First-principles data

We ran Boltzmann equation in r²SCAN on parawollastonite-type CdSiO3 (temperature: 300) and found that its mean relative phonon linewidth at room temperature (r2SCAN) is 3.5 % and its wave-like tunneling fraction of the lattice thermal conductivity at room temperature calculated with r2SCAN is 30 %.
When La4Al2O9 [P21/c] (temperature: 300) is calculated with Boltzmann equation in r²SCAN, the mean relative phonon linewidth at room temperature (r2SCAN) is 3.2 % and the wave-like tunneling fraction of the lattice thermal conductivity at room temperature calculated with r2SCAN is 25 %.
When NaTaW2Si6N12 [P63/mcm] (temperature: 300) is calculated with Boltzmann equation in r²SCAN, the mean relative phonon linewidth at room temperature (r2SCAN) is 0.4 % and the fractional contribution of intermode tunnelling to κ_ph at room temperature from the phonon Boltzmann equation in r2SCAN is 1.77 %.
When Au2In2Mo9Se11 [C2/c] (temperature: 300) is calculated with Boltzmann equation in r²SCAN, the mean relative phonon linewidth at room temperature (r2SCAN) is 7.0 % and the wave-like tunneling fraction of the lattice thermal conductivity at room temperature calculated with r2SCAN is 64 %.
When LiCuSe [F-43m] (temperature: 300) is calculated with Boltzmann equation in r²SCAN, the mean relative phonon linewidth at room temperature (r2SCAN) is 5.9 %.
When Tl2GaTi(AsO4)3 [Cc] is calculated with Boltzmann equation in r²SCAN, the mean relative phonon linewidth at room temperature (r2SCAN) is 8.3 %.
When Ca5Fe2N4 [P4/ncc] (temperature: 300) is calculated with Boltzmann equation in r²SCAN, the mean relative phonon linewidth at room temperature (r2SCAN) is 2.5 % and the wave-like tunneling fraction of the lattice thermal conductivity at room temperature calculated with r2SCAN is 14 %.
We ran Boltzmann equation in r²SCAN on Sn4O7 [P2/m] (temperature: 300) and found that its mean relative phonon linewidth at room temperature (r2SCAN) is 0.9 %.
We ran Boltzmann equation in r²SCAN on Ca11Fe2N10 [Cm] (temperature: 300) and found that its mean relative phonon linewidth at room temperature (r2SCAN) is 2.2 % and its wave-like tunneling fraction of the lattice thermal conductivity at room temperature calculated with r2SCAN is 15 %.
When Sr2EuNb4O8Te [P21/m] (temperature: 300) is calculated with Boltzmann equation in r²SCAN, the mean relative phonon linewidth at room temperature (r2SCAN) is 0.9 % and the fractional contribution of intermode tunnelling to κ_ph at room temperature from the phonon Boltzmann equation in r2SCAN is 2.95 %.
When PaMnCSb [P4/nmm] (temperature: 300) is calculated with Boltzmann equation in r²SCAN, the mean relative phonon linewidth at room temperature (r2SCAN) is 1.0 % and the fractional contribution of intermode tunnelling to κ_ph at room temperature from the phonon Boltzmann equation in r2SCAN is 1.02 %.
When LiCaTa2O4F [P-6c2] (temperature: 300) is calculated with Boltzmann equation in r²SCAN, the mean relative phonon linewidth at room temperature (r2SCAN) is 6.8 %.
We ran Boltzmann equation in r²SCAN on SrLu3AlSiO9 [P21/c] (temperature: 300) and found that its mean relative phonon linewidth at room temperature (r2SCAN) is 2.8 % and its fractional contribution of intermode tunnelling to κ_ph at room temperature from the phonon Boltzmann equation in r2SCAN is 28.00 %.
We ran Boltzmann equation in r²SCAN on HoOs3IrP12 [R-3] (temperature: 300) and found that its mean relative phonon linewidth at room temperature (r2SCAN) is 2.3 % and its fractional contribution of intermode tunnelling to κ_ph at room temperature from the phonon Boltzmann equation in r2SCAN is 5.69 %.
When Ge17Se3 [Pmma] (temperature: 300) is calculated with Boltzmann equation in r²SCAN, the mean relative phonon linewidth at room temperature (r2SCAN) is 0.6 % and the fractional contribution of intermode tunnelling to κ_ph at room temperature from the phonon Boltzmann equation in r2SCAN is 4.44 %.
We ran Boltzmann equation in r²SCAN on SnSi10N14 [P21/m] (temperature: 300) and found that its mean relative phonon linewidth at room temperature (r2SCAN) is 0.4 % and its fractional contribution of intermode tunnelling to κ_ph at room temperature from the phonon Boltzmann equation in r2SCAN is 1.13 %.
When GeSi7O16 [P3121] is calculated with Boltzmann equation in r²SCAN, the mean relative phonon linewidth at room temperature (r2SCAN) is 1.8 %.
When Ag2Pd3Se4 [P21/c] (temperature: 300) is calculated with Boltzmann equation in r²SCAN, the mean relative phonon linewidth at room temperature (r2SCAN) is 3.2 % and the wave-like tunneling fraction of the lattice thermal conductivity at room temperature calculated with r2SCAN is 17 %.
When CsRbIr2Ta2O12 [Imm2] (temperature: 300) is calculated with Boltzmann equation in r²SCAN, the mean relative phonon linewidth at room temperature (r2SCAN) is 3.5 % and the fractional contribution of intermode tunnelling to κ_ph at room temperature from the phonon Boltzmann equation in r2SCAN is 16.85 %.
When ZnWN2 [P63mc] (temperature: 300) is calculated with Boltzmann equation in r²SCAN, the mean relative phonon linewidth at room temperature (r2SCAN) is 1.2 % and the fractional contribution of intermode tunnelling to κ_ph at room temperature from the phonon Boltzmann equation in r2SCAN is 0.40 %.
When K2MgGeO4 [Pca21] (temperature: 300) is calculated with Boltzmann equation in r²SCAN, the mean relative phonon linewidth at room temperature (r2SCAN) is 9.4 %.